Hf3TiS5Se3 (space group Cm)
functional: HSE06+D3(BJ)
computed maximum gap around the Fermi energy: 1.079 eV
computed HOMO-LUMO gap: 1.079 eV

orthorhombic Zr3N2 (space group Immm, No. 71), neutral nitrogen vacancy (V_N), 35-atom cell, Zr-rich
functional: r²SCAN+SOC
defect formation energy: 0.15 eV

cubic Ga2Sc6N(111) (space group Fm-3m, No. 225), 10.0 Å film
functional: r2SCAN
average nearest-neighbor distance ⟨dNN⟩: 2.364 angstrom
film thickness (nucleus to nucleus): 7.748 angstrom
smallest interatomic separation: 2.148 angstrom

CuC4NH3I (space group P-1), sheet, 2 layers
functional: MACE-MPA-0+D3(BJ) (machine-learned potential)
cleavage energy Ecl: 0.24 J m⁻²

Hf2Ta3NbC6 (space group P-1), neutral Ta-on-Hf antisite, 24-atom cell
functional: HSE03
mean density of states in a window of roughly ±0.4 eV centred on EF: 0.259 states/eV per atom

monoclinic Co3Fe5B8 (space group Pm, No. 6), neutral boron vacancy (V_B) (site 7 of 8), 32-atom cell
functional: HSE03
mean density of states in a window of roughly ±0.4 eV centred on EF: 0.278 states/eV per atom
degree of spin polarisation around EF: -20.95 %
net spin magnetisation per cell: 29.82 Bohr magnetons
maximum atom-resolved spin moment: 2.645 Bohr magnetons

monoclinic RhSbS3 (space group P2_1/m, No. 11), 2D sheet, 3 layers
functional: rVV10
conduction band minimum below the vacuum level: 5.11 eV

RuIrCo4 (space group Amm2), (010) surface, 5.2 Å film
functional: r2SCAN
remark: doubtful: it includes the strain energy of another functional's geometry
surface energy per unit area: 2.64 J m⁻²